SiC (silicon carbide) (space group No. 186), lithium interstitial at an a-type edge dislocation threading along [0001], 4H stacking, [0001] line with b = 1/3⟨11-20⟩, glide on (1-100), lowest-energy reconstruction found for the core, single defect per 10.1 Å length of dislocation by HSE06 on r2SCAN geometries (remark: the same calculation in r2SCAN missed its lab check in Si; the clean core has a lower form, which was corrected for; may not be converged with the cell's size; a better reconstructed core would probably bind less) -> binding energy to the dislocation (positive = attractive) at a Fermi level 0.97 eV above the VBM 2.30 eV, binding energy to the dislocation (positive = attractive) at a Fermi level 1.89 eV above the VBM 3.31 eV